Computed values

Formula; Symmetry; Case; Method; Remark; Result; lab value
trigonal Al2NP; P3m1, trigonal; -; MACE-MPA-0+D3(BJ) (machine-learned potential); -; "shear modulus (VRH average) 44.75 GPa; VRH-averaged elastic modulus E 119.8 GPa; elastic stiffness constant C11 172.5 GPa; elastic stiffness constant C12 86.05 GPa; elastic stiffness constant C13 91.98 GPa; elastic stiffness constant C33 245.2 GPa"; -
monoclinic cobalt gold telluride CoAuTe4; P21/c, monoclinic; -; PET-OMat-S (machine-learned potential); -; "shear modulus (VRH average) 19.11 GPa; VRH-averaged elastic modulus E 52.10 GPa; Poisson's ratio (Hill) 0.363; polycrystalline longitudinal elastic wave velocity v_l 3.198 km/s; aggregate shear-wave velocity V_S 1.482 km/s; θ_D from elastic constants 171.4 K"; -
orthorhombic Cs2Zn3GeAs4; C222, orthorhombic; -; PET-OMat-S (machine-learned potential); -; "shear modulus (VRH average) 15.50 GPa; VRH-averaged elastic modulus E 38.99 GPa; Poisson's ratio (Hill) 0.258; polycrystalline longitudinal elastic wave velocity v_l 3.049 km/s; aggregate shear-wave velocity V_S 1.742 km/s; θ_D from elastic constants 191.8 K"; -
trigonal Mg2PI; P3m1, trigonal; -; GGA-PBE; -; "shear modulus (VRH average) 18.59 GPa; VRH-averaged elastic modulus E 48.89 GPa; elastic stiffness constant C11 90.44 GPa; elastic stiffness constant C12 24.84 GPa; elastic stiffness constant C13 19.20 GPa"; -
orthorhombic stannous oxide (SnO); Pmn21, orthorhombic; -; rVV10; -; "shear modulus (VRH average) 11.83 GPa; VRH-averaged elastic modulus E 29.74 GPa; relative energy E_rel (reference: P4/nmm structure) 75.28 meV/atom"; -
hexagonal cesium silver selenide Cs5AgSe3; P-62m, hexagonal; -; PET-OMat-S (machine-learned potential); -; "shear modulus (VRH average) 2.00 GPa; VRH-averaged elastic modulus E 5.64 GPa; elastic stiffness constant C11 20.42 GPa; elastic stiffness constant C12 17.54 GPa; elastic stiffness constant C13 2.29 GPa; elastic stiffness constant C33 17.81 GPa"; -
orthorhombic strontium calcium nickel oxide SrCa2Ni3O6; Cmmm, orthorhombic; -; MACE-MPA-0 (machine-learned potential); -; "shear modulus (VRH average) 56.60 GPa; VRH-averaged elastic modulus E 138.6 GPa"; -
tetragonal intermetallic CoNiCu2; P4mm, tetragonal; -; MACE-MPA-0 (machine-learned potential); -; "shear modulus (VRH average) 71.89 GPa; VRH-averaged elastic modulus E 187.4 GPa; elastic stiffness constant C11 284.8 GPa; elastic stiffness constant C12 69.82 GPa; elastic stiffness constant C13 124.7 GPa; elastic stiffness constant C33 223.0 GPa"; -
trigonal GaBN2; P3m1, trigonal; -; PET-OMAD-S (machine-learned potential); -; "shear modulus (VRH average) 128.2 GPa; VRH-averaged elastic modulus E 326.7 GPa; elastic stiffness constant C11 375.1 GPa; elastic stiffness constant C12 175.1 GPa; elastic stiffness constant C13 113.8 GPa; elastic stiffness constant C33 646.1 GPa"; -
Er; Fm-3m; -; PET-OMat-S (machine-learned potential); -; "shear modulus (VRH average) 18.58 GPa; VRH-averaged elastic modulus E 47.99 GPa; elastic stiffness constant C11 51.68 GPa; elastic stiffness constant C12 31.66 GPa; elastic stiffness constant C44 28.09 GPa"; Er (hcp, P63/mmc): shear modulus 29.6 GPa, Young's modulus 73.3 GPa
trigonal antimony sulfide (Sb2S3); P-3m1, trigonal; -; PBE+D3(BJ); -; "shear modulus (VRH average) 18.88 GPa; VRH-averaged elastic modulus E 48.47 GPa; elastic stiffness constant C11 91.07 GPa; elastic stiffness constant C12 31.44 GPa; elastic stiffness constant C13 19.15 GPa"; -
trigonal ordered In0.5Ga0.5Sb; P3m1, trigonal; -; PET-OMat-S+D3(BJ) (machine-learned potential); -; "shear modulus (VRH average) 19.81 GPa; VRH-averaged elastic modulus E 51.67 GPa; elastic stiffness constant C11 71.21 GPa; elastic stiffness constant C12 33.52 GPa; elastic stiffness constant C13 24.62 GPa; elastic stiffness constant C33 88.31 GPa"; -
orthorhombic gold aluminum zirconium oxide AuAlZr2O6; Pmm2, orthorhombic; -; SevenNet-0 (machine-learned potential); -; "shear modulus (VRH average) 15.59 GPa; VRH-averaged elastic modulus E 44.32 GPa; Poisson's ratio (Hill) 0.422; polycrystalline longitudinal elastic wave velocity v_l 4.567 km/s; aggregate shear-wave velocity V_S 1.681 km/s; θ_D from elastic constants 229.8 K"; -
rhombohedral intermetallic CuAl5; R-3c, rhombohedral; -; EAM (force field); -; "shear modulus (VRH average) 32.45 GPa; VRH-averaged elastic modulus E 87.05 GPa; elastic stiffness constant C11 149.8 GPa; elastic stiffness constant C12 77.68 GPa; elastic stiffness constant C13 63.01 GPa; elastic stiffness constant C33 123.7 GPa"; -
LiInTe2; R3m; -; PET-OMat-S+D3(BJ) (machine-learned potential); -; "shear modulus (VRH average) 9.47 GPa; VRH-averaged elastic modulus E 25.27 GPa; elastic stiffness constant C11 45.23 GPa; elastic stiffness constant C12 24.99 GPa; elastic stiffness constant C13 14.25 GPa; elastic stiffness constant C33 36.36 GPa"; -
monoclinic In4N2PSb; Cm, monoclinic; -; PET-OMat-S (machine-learned potential); -; "shear modulus (VRH average) 23.24 GPa; VRH-averaged elastic modulus E 61.92 GPa; Poisson's ratio (Hill) 0.332; calculated Vickers hardness (empirical relation) 3.510 GPa; polycrystalline longitudinal elastic wave velocity v_l 3.987 km/s; aggregate shear-wave velocity V_S 2.000 km/s"; -
rhombohedral intermetallic Mn3Pd2Ni2; R3m, rhombohedral; -; MACE-MPA-0 (machine-learned potential); not the ground state; "shear modulus (VRH average) 74.65 GPa; VRH-averaged elastic modulus E 190.8 GPa; elastic stiffness constant C11 245.5 GPa; elastic stiffness constant C12 83.89 GPa; elastic stiffness constant C13 81.92 GPa; elastic stiffness constant C33 310.3 GPa"; -
ScPtSb; F-43m; on the lattice of ScNiSb; GGA-PBE; -; "shear modulus (VRH average) 69.43 GPa; VRH-averaged elastic modulus E 186.8 GPa; elastic stiffness constant C11 277.1 GPa; elastic stiffness constant C12 162.4 GPa; elastic stiffness constant C44 78.90 GPa"; -
Pb2GeSTe2; P3m1; -; PET-MAD-S 1.6 (machine-learned potential); -; "shear modulus (VRH average) 16.22 GPa; VRH-averaged elastic modulus E 41.23 GPa; elastic stiffness constant C11 65.20 GPa; elastic stiffness constant C12 20.56 GPa; elastic stiffness constant C13 20.88 GPa; elastic stiffness constant C33 31.85 GPa"; -
Ga2PAs; Cm; -; PET-OMat-S+D3(BJ) (machine-learned potential); -; "shear modulus (VRH average) 44.11 GPa; VRH-averaged elastic modulus E 110.5 GPa; Poisson's ratio (Hill) 0.252; calculated Vickers hardness (empirical relation) 6.661 GPa; polycrystalline longitudinal elastic wave velocity v_l 5.302 km/s; aggregate shear-wave velocity V_S 3.052 km/s"; -
monoclinic Sr2ZnTeO6; C2/m, monoclinic; -; SevenNet-0+D3(BJ) (machine-learned potential); -; "shear modulus (VRH average) 36.07 GPa; VRH-averaged elastic modulus E 98.50 GPa; Poisson's ratio (Hill) 0.365; polycrystalline longitudinal elastic wave velocity v_l 5.296 km/s; aggregate shear-wave velocity V_S 2.441 km/s; θ_D from elastic constants 350.6 K"; -
hexagonal intermetallic Ag3Li3Ga2; P-6m2, hexagonal; -; MACE-MPA-0 (machine-learned potential); -; "shear modulus (VRH average) 20.07 GPa; VRH-averaged elastic modulus E 53.31 GPa; elastic stiffness constant C11 75.77 GPa; elastic stiffness constant C12 48.90 GPa; elastic stiffness constant C13 29.04 GPa; elastic stiffness constant C33 99.67 GPa"; -
NaSc2CuO4; C2/m; -; SevenNet-0 (machine-learned potential); -; "shear modulus (VRH average) 34.21 GPa; VRH-averaged elastic modulus E 89.27 GPa"; -
rhombohedral CuCNSe; R3m, rhombohedral; -; MACE-MPA-0 (machine-learned potential); -; "shear modulus (VRH average) 9.66 GPa; VRH-averaged elastic modulus E 27.07 GPa; elastic stiffness constant C11 50.63 GPa; elastic stiffness constant C12 32.63 GPa; elastic stiffness constant C13 33.69 GPa; elastic stiffness constant C33 154.2 GPa"; -
cubic barium osmium aluminum oxide Ba2OsAlO6; Fm-3m, cubic; -; r²SCAN; not the ground state; "shear modulus (VRH average) 101.0 GPa; VRH-averaged elastic modulus E 255.4 GPa; elastic stiffness constant C11 271.4 GPa; elastic stiffness constant C12 135.0 GPa; elastic stiffness constant C44 131.5 GPa; Poisson's ratio (Hill) 0.264"; -
rhombohedral ruthenium tungsten nitride RuWN2; R-3m, rhombohedral; -; PET-OMAD-S (machine-learned potential); -; "shear modulus (VRH average) 82.01 GPa; VRH-averaged elastic modulus E 227.7 GPa; elastic stiffness constant C11 466.3 GPa; elastic stiffness constant C12 363.6 GPa; elastic stiffness constant C13 237.0 GPa; elastic stiffness constant C33 471.2 GPa"; -
Ga4Al2N5Sb; Pm; -; PET-MAD-S 1.6 (machine-learned potential); -; "shear modulus (VRH average) 76.49 GPa; VRH-averaged elastic modulus E 192.6 GPa"; -
zinc-blende SiGe; F-43m; -; r²SCAN; -; "shear modulus (VRH average) 62.78 GPa; VRH-averaged elastic modulus E 151.1 GPa; relative energy E_rel (reference: P-6m2 structure) -9.89 meV/atom; Poisson's ratio (Hill) 0.203; calculated Vickers hardness (empirical relation) 9.480 GPa"; -
monoclinic Ge2SiN4; Cc, monoclinic; -; GGA-PBEsol; -; "shear modulus (VRH average) 113.2 GPa; VRH-averaged elastic modulus E 289.1 GPa; Poisson's ratio (Hill) 0.277; calculated Vickers hardness (empirical relation) 17.09 GPa; polycrystalline longitudinal elastic wave velocity v_l 8.504 km/s"; -
tetragonal MoO2Se; P4/mmm, tetragonal; -; PET-OMat-S (machine-learned potential); -; "shear modulus (VRH average) 71.89 GPa; VRH-averaged elastic modulus E 179.9 GPa; elastic stiffness constant C11 396.7 GPa; elastic stiffness constant C12 36.04 GPa; elastic stiffness constant C13 21.74 GPa; elastic stiffness constant C33 196.1 GPa"; -
tetragonal intermetallic Fe12Pt3Pd; I4/mmm, tetragonal; -; MACE-MPA-0 (machine-learned potential); -; "shear modulus (VRH average) 44.25 GPa; VRH-averaged elastic modulus E 121.5 GPa; elastic stiffness constant C11 254.7 GPa; elastic stiffness constant C12 75.03 GPa; elastic stiffness constant C13 149.6 GPa; elastic stiffness constant C33 183.4 GPa"; -
tetragonal ordered AlP0.8As0.2; I-4m2, tetragonal; -; PET-OMAD-S (machine-learned potential); -; "shear modulus (VRH average) 41.18 GPa; VRH-averaged elastic modulus E 105.4 GPa; elastic stiffness constant C11 143.0 GPa; elastic stiffness constant C12 35.03 GPa; elastic stiffness constant C13 61.16 GPa; elastic stiffness constant C33 116.1 GPa"; -